Simulation summary

AlNi (Pm-3m, #221), interstitial hydrogen paired with off-centre substitutional oxygen on the nickel site, CsCl type structure, 108-site supercell, 2.47 Å apart, sharing 2 host neighbours, H beside 2 Ni and 2 Al, O beside 4 Al and 1 Ni by r²SCAN -> displacement of O off the lattice site 1.18 Å